DFT results

Formula  Functional  Remark  Mean Born effective charge (BEC) on aluminum atoms [e]  Mean Born effective charge (BEC) on magnesium atoms [e]  Mean Born effective charge (BEC) on oxygen atoms [e]  Mean Born effective charge (BEC) on silicon atoms [e]
a-Si-Al-Mg-O (cation ratio Si:Al:Mg = 46:31:23)  r2SCAN+rVV10  a learned potential made the glass  2.70  2.05  -1.69  3.08